{"compound": "scheelite yttrium niobate", "system": "Mn replacing Nb (MnNb), 1 in 10", "method": "PBEsol", "total spin magnetic moment of the cell [μ_B]": 2, "largest on-site spin moment [μ_B]": 1.482}
{"compound": "tetragonal HfV₂WO₁₀", "space_group": "P4", "system": "Si replacing vanadium (Si_V), 1 in 4", "method": "PBEsol", "total spin magnetic moment of the cell [μ_B]": 1, "largest on-site spin moment [μ_B]": 0.303}
{"compound": "tetragonal barium tungstate", "system": "Ag replacing W (AgW), 1 in 4", "method": "LDA", "total spin magnetic moment of the cell [μ_B]": 2.999, "largest on-site spin moment [μ_B]": 0.533}
{"compound": "Cu2InAlO4", "space_group": "Pmma", "system": "neutral Al vacancy, 32-atom cell", "method": "r²SCAN", "total spin magnetic moment of the cell [μ_B]": 3, "largest on-site spin moment [μ_B]": 0.287}
{"compound": "RbLiCl2", "space_group": "Cmcm", "system": "neutral Li vacancy, 48-atom cell", "method": "PBEsol", "total spin magnetic moment of the cell [μ_B]": 0.938, "largest on-site spin moment [μ_B]": 0.113}
{"compound": "trigonal CsPbInCl₆", "space_group": "P312", "system": "Sn replacing In (SnIn), 25% Sn", "method": "TM", "total spin magnetic moment of the cell [μ_B]": 1.001, "largest on-site spin moment [μ_B]": 0.329}
{"compound": "CoPtF6", "space_group": "P-31c", "system": "neutral Pt vacancy, 48-atom cell", "method": "r2SCAN+rVV10", "total spin magnetic moment of the cell [μ_B]": 22, "largest on-site spin moment [μ_B]": 2.903}
{"compound": "tetragonal K₂NaTiOF₅", "space_group": "I4mm", "system": "neutral K-site vacancy (VK), 30-atom cell", "method": "r²SCAN", "total spin magnetic moment of the cell [μ_B]": 1, "largest on-site spin moment [μ_B]": 0.831}
{"compound": "rhombohedral Ga₇AlAsSb₇", "space_group": "R3m", "system": "neutral antisite Sb on the Ga sublattice (SbGa) (site 6 of 7), 48-atom cell", "method": "HSE06", "remark": "doubtful", "total spin magnetic moment of the cell [μ_B]": 0.500, "largest on-site spin moment [μ_B]": 0.068}
{"compound": "CaMgP₂Se₆", "system": "neutral antisite Mg on the P sublattice (MgP) in a sheet, 30-atom cell", "method": "AM05", "remark": "doubtful: the moment doesn't fit the electron count, so bands are partly filled on this k-mesh", "total spin magnetic moment of the cell [μ_B]": 1.524, "largest on-site spin moment [μ_B]": 0.217}
{"compound": "delafossite YCuO₂", "space_group": "R3̄m", "system": "Ca replacing Y (CaY), 1 in 7", "method": "GAM", "total spin magnetic moment of the cell [μ_B]": 0.999, "largest on-site spin moment [μ_B]": 0.106}
{"compound": "scheelite-type strontium molybdate", "system": "As replacing Mo (AsMo), 1 in 4", "method": "mBJ", "total spin magnetic moment of the cell [μ_B]": 1, "largest on-site spin moment [μ_B]": 0.252}